Simulation summary

r2SCAN predicts that zinc gold indium telluride (Zn$_2$AuInTe$_4$) in I-42m has a bulk modulus B$_0$ of 49 GPa.

r2SCAN gives a RbB$_2$PO$_6$(010) slab in Pna2$_1$ a surface energy σ of 0.35 J m⁻².

r²SCAN, from the optical spectrum gives the Sr-Pd-Al compound SrPd$_2$Al$_2$ in I4/mmm an intraband plasma energy ħω_p of 5.68 eV.

strained cells' stresses (r²SCAN+rVV10) predicts that 2H-tungsten(IV) telluride (temperature: 900, bands: hse06, carriers: electrons, doping: 19) has a longitudinal modulus used as AMSET input of 84 GPa.

r²SCAN+rVV10 predicts that CsRu(CN)$_3$ in Fm-3m has a calculated E$_{gap}$ of 3.27 eV.

r2SCAN predicts that La$_3$Co$_2$Ge$_2$H$_3$O in Imm2 has a calculated E$_{gap}$ of 0.00 eV.

r2SCAN gives the (201) surface of Ta2Mo2C3 in C2/m a surface energy σ of 2.12 J m⁻².

r2SCAN gives an AgMgBeAlTe$_4$(102) slab in I-4 a surface energy σ of 0.37 J m⁻².

PBEsol gives calcium aluminum oxide (Ca$_2$Al$_3$O$_6$) in I-43m a PBEsol orientation-averaged coefficient of linear thermal expansion α at room temperature in the full quasiharmonic approximation of 4.2 ppm/°C and a fraction of the positive expansion contribution compensated by NTE modes (mode Grüneisen parameter γ$_i$ < 0) at room temperature, calculated with PBEsol of 30 %.

r²SCAN+rVV10 gives α-beryllium dichloride in Ibam a formation enthalpy of -1.69 eV per atom. Experimentally, BeCl2 (Ibam) has a formation enthalpy of -494 kJ/mol (SiS2 type).

r2SCAN predicts that calcium aluminum arsenide (Ca$_3$Al$_2$As$_4$) in C2/c has a κ$_L$ along a at room temperature (BTE, r2SCAN) of 2.14 W/m·K, a lattice thermal conductivity along the b axis at room temperature (BTE, r2SCAN) of 2.34 W/m·K, a c-axis κ$_{lat}$ at room temperature from first-principles Boltzmann transport (r²SCAN) of 1.84 W/m·K, a phonon MFP at 50% of cumulative κ$_L$ at room temperature from the Boltzmann transport equation with r2SCAN of 21.2 nm, an average lattice thermal conductivity κ$_L$ at room temperature without isotope scattering (Boltzmann transport equation, r2SCAN) of 2.11 W/m·K and a proportion of heat-carrying phonon scattering due to four-phonon interactions in an r2SCAN BTE calculation at room temperature of 18.6 %.

r²SCAN+DMFT at 600 K with a fixed double counting predicts that manganese iron boride (MnFeB$_6$) in P-6m2 (double counting: fixed, bands: r2scan, kelvin: 600, wavelength: 5000) has an energy gap of the paramagnetic phase in the DMFT optical-response calculation of 0.0 eV, a DMFT reflectance at 5000 nm of 88 %, an α(5000 nm) from DMFT of 32.1 per μm, a conductivity spectral weight from 0 to 0.5 eV in DMFT, normalised to its band-theory value of 88 %, a DMFT solar absorptance of a flat surface of 46 % and a T$_{vis}$ of a 10 nm metal film from DMFT of 23 %.

r²SCAN+D4 predicts that a C$_2$H$_6$B$_2$F$_2$(110) slab in P-1 has a surface energy σ of 0.07 J m⁻².

r²SCAN+rVV10 predicts that Li4CoCuN2 in P6/mmm has a theoretical density of 3.43 g/cm^3, an energy relative to the most stable decomposition products of 30 meV atom⁻¹ and an energy of cohesion of 3.49 eV per atom.

r2SCAN predicts that the Y-Au compound YAu in Cmcm has a bulk modulus B$_0$ of 90 GPa.

a fit to the RPA's screening (on r²SCAN's bands) gives lithium magnesium aluminum fluoride (LiMgAlF$_6$) in P312 a range-separation parameter of the model dielectric function of 1.54 Å⁻¹.